KNa2AlO3 (Pnma) by DFT-r2SCAN -> electrons per atom (filled shells, K 3p) 5.9, band centre from the valence band top (filled shells, K 3p) -12.48 eV, electrons per atom (filled shells, Al 3p) 0.8, band centre from the valence band top (filled shells, Al 3p) -2.45 eV, electrons per atom (filled shells, O 2p) 5.3, band centre from the valence band top (filled shells, O 2p) -1.35 eV
Li2NiSnO4 (I-4m2) by r2SCAN+U -> distance to the next valence band of its spin 0.14 eV
LiTl3Np2Te6 (C2/m) by r2SCAN+rVV10 -> electrons per atom (filled shells, Tl 6s) 1.9, band centre from the valence band top (filled shells, Tl 6s) -4.51 eV, electrons per atom (filled shells, Tl 6p) 1.1, electrons per atom (filled shells, Np 6d) 2.4, electrons per atom (filled shells, Np 5f) 4.0, band centre from the valence band top (filled shells, Np 5f) -1.04 eV
LaPd5 (Cmmm) by DFT-r2SCAN -> calculated band gap 0.0 eV
LaYZnAl (F-43m) by DFT-r2SCAN -> electrons per atom (filled shells, Zn 3d) 10, band centre from the Fermi level (filled shells, Zn 3d) -7.15 eV, electrons per atom (filled shells, Al 3p) 2.5, band centre from the Fermi level (filled shells, Al 3p) -1.50 eV
Zr6FeZn (I4/mmm) by DFT-r2SCAN -> mean Bader basin volume (Zr) 20.5 Å³, mean Bader basin volume (Fe) 20.5 Å³, mean Bader basin volume (Zn) 20.0 Å³
UV2Se6 (C2/m) by r2SCAN+rVV10 -> site moments (U) 1.45 μB, site moments (V) 1.45 μB
PuAsOSe2 (Pccm) by DFT-r2SCAN -> net magnetic moment 0.9 μB per atom
rhombohedral Gd2Co17 by DFT-r2SCAN -> net magnetic moment 0.8 μB per atom [experiment: saturation moment per atom = 0.721 μB (Th2Zn17 type, 4.2 K)]
LiTlInI3 (P21/m) by r2SCAN+rVV10 -> field gradient Vzz (Li) 0.023 ×10²¹ V/m², field gradient's asymmetry (Li) 0.14, quadrupole coupling size (Li) 0.022 MHz, highest NQR line (Li) 0.011 MHz, field gradient Vzz (Tl) 6.77 ×10²¹ V/m², field gradient's asymmetry (Tl) 0.15
Ni4Pd4Cu5 (I4/m) by DFT-r2SCAN -> field gradient Vzz (Ni) -3.29 ×10²¹ V/m², field gradient's asymmetry (Ni) 0.49, quadrupole coupling size (Ni) 12.9 MHz, highest NQR line (Ni) 6.71 MHz, field gradient Vzz (Pd) 2.43 ×10²¹ V/m², field gradient's asymmetry (Pd) 0.71
Nb5IrPt4 (P4/mmm) by DFT-r2SCAN -> resistivity times mean free path along worst axis 14.7 ×10⁻¹⁶ Ω m²